Simulation summary

According to PBE0, LaAgOS (P4/nmm) has a calculated E$_{gap}$ of 3.1 eV.
According to DD-r2SCANH, AgHI2 (I4/mcm) (on the lattice of KHI2) has a calculated E$_{gap}$ of 2.6 eV.
According to DD-RSH-CAM, MoZnCdMgO$_6$ (R3, No. 146) has a calculated E$_{gap}$ of 4.3 eV.
At the optB88-vdW level, Sr4Te3 (R-3m) shows a calculated E$_{gap}$ of 0.0 eV.
According to HSE06, Al$_3$In$_3$P$_5$As (Cm, No. 8) has a calculated E$_{gap}$ of 2.2 eV.
According to HISS, Rb3WO3F3 (R3) (+3% shear strain between [1-100] and [11-20]) has a calculated E$_{gap}$ of 6.9 eV.
In experiments on unstrained SnO2 (P42/mnm), the band gap is 3.5 eV (approximate). At the DD-RSH-CAM level, rutile SnO2 (P42/mnm) (-2% uniaxial strain along [001]) shows a calculated E$_{gap}$ of 4.2 eV.
As measured, unstrained In2O3 (cubic, Ia-3) has a band gap of 2.8 eV. At the r2SCAN+D4 level, bixbyite In$_2$O$_3$ (+2.4% biaxial strain in (001), no Poisson relaxation) shows a calculated E$_{gap}$ of 1.4 eV.